Meep, on r²SCAN gives AlMg3Sc4 (P4/mmm) a dense-line contrast of the mask of 91.8 % and a two-pitch best-focus delta of the mask of 14.4 nm.

Eliashberg theory (on r²SCAN's linear response, with PBEsol's spin-orbit correction) gives Hf2NbSi2 (P4/mbm) an electronic heat capacity coefficient calculated with r2SCAN, after any correction for spin-orbit interaction of 4.67 mJ/(mol K²), a superconducting transition temperature from anisotropic Eliashberg theory in r2SCAN, including any correction for spin-orbit coupling of 0.0 K, a λ of 0.18, a superconducting T_c within the isotropic approximation to Eliashberg theory of 0.0 K, a r2SCAN λ⟨ω²⟩ with spin-orbit correction where applied of 117 meV² and an ω_log (r2SCAN, with any SOC correction) of 20.2 meV.

r²SCAN+rVV10 predicts that Tl4As2O7 (C2/c) has a formation energy of -1.2 eV per atom.

Meep, on r²SCAN predicts that Zn9Pd2Sr (I4_1/amd) has a wire-grid polarizer extinction ratio at 365 nm of 23.5 dB and a TM transmittance of the wire-grid polarizer at 365 nm of 67 %.

time-dependent r²SCAN gives CuRh2Pr2 (Cmce) a position of the main maximum of −Im(1/ε) in TD-DFT of 30.7 eV.

r²SCAN predicts that the (101) surface of Al2In2Ba (I4/mmm) has a surface energy of 0.8 J m⁻².

r²SCAN predicts that the (201) surface of Bi3Sc4Se (Cmmm) has a surface energy of 0.4 J m⁻².

Boltzmann equation in PET-MAD, on a structure that the potential relaxed and DFT didn't gives copper zinc silicon selenide (I-42m) (temperature: 300) an average phonon thermal conductivity at 300 K from Boltzmann transport with an ML potential of 4.74 W/m-K, a κ_L along the highest-κ_L direction (BTE, MLIP, 300 K) of 4.76 W/m-K, a smallest eigenvalue of κ_lat (ML potential, phonon BTE, T = 300 K) of 4.71 W/m-K, a highest-to-lowest directional ratio of lattice thermal conductivity κ_l at 300 K obtained by solving the BTE with a machine learning potential (MLP) of 1.01, an average lattice thermal conductivity without isotope scattering at 300 K from the Boltzmann transport equation with a machine-learned interatomic potential of 4.80 W/m-K and an avg. phonon linewidth/frequency (300 K, BTE, ML potential) of 2.54 %.

r²SCAN+rVV10 predicts that the (11-24) surface of PtCaP (P6_3/mmc) has a workfunction of 3.9 eV.

HSE predicts that Ni3Na2O5 (P-1) has a largest atom-resolved magnetic moment of 1.65 Bohr magnetons, a magnetization of 0.00 T and a lowest energy among non-FM spin configurations, referenced to FM of -30 meV per magnetic atom.

HSE predicts that NiAg2Sr2O2Se2 (I4/mmm) (temperature: 300) (remark: without scattering by spins) has a lattice thermal conductivity along the most conductive direction at 300 K from the Boltzmann transport equation with HSE06 of 1.58 W/m-K, a κ_L,avg (300 K, isotopically pure, BTE, HSE06) of 1.22 W/m-K, a lattice thermal conductivity κ_a at 300 K (Boltzmann transport, HSE06 hybrid functional) of 1.58 W/m-K, a lattice thermal conductivity along the b axis at 300 K from the Boltzmann transport equation with HSE06 of 1.58 W/m-K and a lattice thermal conductivity along the c axis at 300 K (BTE, HSE06) of 0.50 W/m-K.

strained cells' levels (r²SCAN, without spin-orbit coupling) predicts that Mg5Te4S (I-4) (temperature: 900, bands: hse06, carriers: electrons, doping: 19) has an electron deformation potential of 3.1 eV.

G0W0 with spin-orbit coupling predicts that Sn2GeSi (I-42d) has a calculated E_g of 0.4 eV.

anisotropic Eliashberg theory in r²SCAN gives ThY4N5 (I4/m) a superconducting transition temperature from anisotropic Eliashberg theory with the r2SCAN functional of 0.0 K.

r²SCAN predicts that Zr5Se4 (I4/m) has a density of 6.41 g/cm³, a decomposition energy (negative if stable) of 107 meV per atom, an E_coh per atom of 5.57 eV per atom and a DOS at the Fermi level of 0.64 per eV per atom.

r²SCAN gives AuRhLaGe2 (P4/nmm) a relative width of the superconducting gap distribution on the Fermi surface (r2SCAN functional) of 24 %, a ξ_0 (clean limit, r2SCAN) of 240 nm, an intrinsic London penetration depth calculated with r²SCAN of 53 nm, a λ⟨ω²⟩ (r2SCAN) of 119 meV² and a logarithmic moment ω_log of the Eliashberg spectral function at the r2SCAN level of 10.7 meV.

HSE06+D3 predicts that AlSiSe3 (R-3) (temperature: 300, grain: 20) has a lattice thermal conductivity along the c axis at 300 K (BTE, HSE06) of 2.44 W/m-K.

r²SCAN predicts that GaNb3C (Cmcm) has a magnetic moment per atom of 0.0 Bohr magnetons per atom.

r²SCAN predicts that Ir2RuTe6 (C2/m) has a density of 9.61 g/cm³, a decomposition energy (negative if stable) of 16 meV per atom, an E_coh per atom of 4.14 eV per atom and a DOS at the Fermi level of 0.14 per eV per atom.

r²SCAN gives La3AgO (Cmcm) a bulk modulus of 57 GPa.

r²SCAN gives VBiSrO5 (P-1) a magnetic moment per atom of 0.0 Bohr magnetons per atom.

r²SCAN predicts that InScN2 (P-4m2) has a density of 5.20 g/cm³, a decomposition energy (negative if stable) of 180 meV per atom and an E_coh per atom of 4.96 eV per atom.

r²SCAN gives ErO4N (Aem2) (remark: 4f moments left out) a magnetic moment per atom of 0.0 Bohr magnetons per atom.

r²SCAN+rVV10 gives the (10-12) surface of Rb3TeSe2 (P-62m) a surface energy of 0.3 J m⁻².